We ran harmonic transition-state theory on optB88-vdW//rev-vdW-DF2 on the reaction IrCp(CO)2* → IrCp(CO)* + CO* on Ir(211) precovered with 7.7 CO per nm² (surface cell area 1.82 nm²) (remark: the same calculation in rev-vdW-DF2 missed its lab check on clean surfaces' barriers; may be too fast, as any rise to the separated fragments isn't counted) and found that its log10 of the reaction probability per collision from the gas (300 °C, if the layer doesn't block it) is 0.0.

When the reaction MoF6* → MoF5* + F* on Mo(321) precovered with 7.2 CO per nm² (1.11 nm² cell) is calculated with harmonic transition-state theory on optB88-vdW//rev-vdW-DF2 (remark: the same calculation in rev-vdW-DF2 missed its lab check on clean surfaces' barriers; the layer rearranges into a higher form than its reference, and a lower one may exist; may be too fast, as any rise to the separated fragments isn't counted), the log10 of the reaction probability per collision from the gas (300 °C, if the layer doesn't block it) is 0.0.

When the reaction Ru(dmpd)2* → Ru(dmpd)* + dmpd* on Ru(0001) precovered with 7.5 O per nm² (1.59 nm² cell, dmpd: 2,4-dimethylpentadienyl) is calculated with harmonic transition-state theory on r2SCAN+rVV10//rev-vdW-DF2 (remark: the same calculation in rev-vdW-DF2 missed its lab check on clean surfaces' barriers; the barrier may be far too high, as the path may not begin at the reactant's lowest pose; any barrier to entering the layer is left out; DFT didn't follow the whole path; the saddle is mainly another motion than the bond's breaking; may be too fast, as any rise to the separated fragments isn't counted), the log10 of the reaction probability per collision from the gas (300 °C, if the layer doesn't block it) is 0.0.

We ran harmonic transition-state theory on RPBE//rev-vdW-DF2 on the reaction CH3CH2OH* → CH2CH2OH* + H* on Rh(111) precovered with 1.9 acac per nm² (1.57 nm² cell, acac: acetylacetonate) (remark: any barrier to entering the layer is left out) and found that its log10 of the reaction probability per collision from the gas (300 °C, if the layer doesn't block it) is -16.0.

When the reaction Ti(N(CH3)2)3(Cp)* → Ti(cyclo[CCHCHCHCH])(N(CH3)2)3* + H* on Si/Ti-terminated C54-TiSi2(131) (axes a < b < c) is calculated with harmonic transition-state theory on rev-vdW-DF2 (remark: this method missed its lab check on barriers; the barrier may be too low, as DFT didn't follow the whole path), the log10 of the reaction probability per collision from the gas (300 °C) is 0.0.